Simulation summary

When cubic ordered Ta<sub>3</sub>Ge<sub>0.5</sub>Si<sub>0.5</sub> (Pm-3, no. 200) is calculated with GGA-PBEsol, the unit cell dimension a is 5.091 angstrom, the calculated density is 14.93 g/cm^3, the nearest-neighbor distance averaged over all atoms is 2.602 angstrom, the shortest Ge nearest-neighbour distance is 2.851 angstrom and the longest Ge bond length in the first coordination shell is 2.851 angstrom.